{"formula": "an O vacancy near the interface of Al2O3 on As-terminated In0.5Ga0.5As(001)", "case": "3.6 Å into the amorphous Al2O3 from interface 2, the lower As-terminated (001) face of In0.5Ga0.5As against Al2O3, at a site bonded to 3 Al", "xc": "TASK", "remark": "one site in one model; a metastable level in HSE06; includes a wider rearrangement of the stack; not converged with the cell's size; the same calculation in HSE06 missed its lab check", "transition level above valence band of In0.5Ga0.5As (+1/0) [eV]": 0.20}